2H-AlN, N$_{Al}$, charge -3, spin 1/2, about C1 symmetry, nucleus: N with 4 Al at 1.80 to 2.10 Å, 2.83 Å from the atom with the most spin / r2SCAN on HSE06 geometries (remark: in a test radical the isotropic part was over 25% off the all-electron value) / ¹⁴N isotropic hyperfine coupling constant: 4.85 MHz / ¹⁴N dipolar HFCC A$_{dip}$ (A∥ = A$_{iso}$ + 2A_dip): 1.22 MHz
beta-N$_4$Si$_3$ [P6$_3$/m, No. 176], Va$_{N}$–Mg$_{Si}$ pair, charge 0, spin 1/2, on the N site with 3 Si at a mean 1.73 Å, about Cs symmetry, nucleus: N with 3 Si at 1.69 to 1.77 Å, 4.64 Å from the atom with the most spin / DD-PBE0 on HSE06 geometries (remark: this charge is never the stable one) / ¹⁴N isotropic hyperfine coupling constant: 14.7 MHz / ¹⁴N dipolar HFCC A$_{dip}$ (A∥ = A$_{iso}$ + 2A_dip): 2.52 MHz / C$_Q$(¹⁴N): -2.01 MHz / net spin within the atom's Voronoi cell: 0.048 electrons
hexagonal GaN, Ga$_{N}$, charge 0, spin 1, about C3v symmetry, nucleus: N with 4 Ga at 1.92 to 1.97 Å, 3.39 Å from the atom with the most spin, mean of 3 alike / r2SCAN on HSE06 geometries (remark: in a test radical the isotropic part was over 25% off the all-electron value) / ¹⁴N isotropic hyperfine coupling constant: 3.46 MHz / ¹⁴N dipolar HFCC A$_{dip}$ (A∥ = A$_{iso}$ + 2A_dip): 0.99 MHz
sinoite (N$_2$OSi$_2$), Va$_{N}$, charge +2, spin 1/2, about C1 symmetry, nucleus: N with 3 Si at 1.69 to 1.74 Å, 1.69 Å from the atom with the most spin / PBEsol on HSE06 geometries (remark: this charge is never the stable one) / ¹⁴N isotropic hyperfine coupling constant: 10.6 MHz / ¹⁴N dipolar HFCC A$_{dip}$ (A∥ = A$_{iso}$ + 2A_dip): 2.96 MHz / C$_Q$(¹⁴N): -2.05 MHz / net spin within the atom's Voronoi cell: 0.057 electrons